Computed values

EAM (force field) gives a (11-20)-oriented PtAgCu5Al surface (R3m) (6.2 Å thick) a surface formation energy of 1.5 J m⁻².